Simulation summary

With DFT-r2SCAN, we obtain for LiMnAs in P4/nmm a computed band-gap energy of 0.76 eV.

With r2SCAN+rVV10, we obtain for Tl2PbHgSe4 in I222 a mass per unit volume of 8.92 g/cm³, an E_hull (compound itself excluded from the hull) of 74 meV/atom and a crystal binding energy relative to isolated atoms of 2.76 eV atom⁻¹.

With r2SCAN+U, we obtain for FeO2 in C2/m an E_form of -1.14 eV atom⁻¹.

Calculations on K3Nb3O6(BO3)2 in P-62m with DFT-r2SCAN yield a magnetization M of 0.00 μB per atom.

With DFT-PBE, we obtain for Li₂MnH₅ in Cmcm a mass per unit volume of 2.22 g/cm³, an E_hull (compound itself excluded from the hull) of 8 meV/atom, a crystal binding energy relative to isolated atoms of 2.52 eV atom⁻¹ and a total DOS at the Fermi energy of 0.14 per eV per atom.

Calculations on NpAu₂Ge₂ in C2/m with DFT-r2SCAN yield a magnetization M of 0.00 μB per atom.

Calculations on NaCaP in P-62m with r2SCANh yield a computed smallest direct band-gap energy Eg,dir of 2.24 eV and a mass per unit volume of 2.30 g/cm³.

With DFT-r2SCAN, we obtain for WBe₃B₂ in P6/mmm a V/N of 8.1 A^3/atom.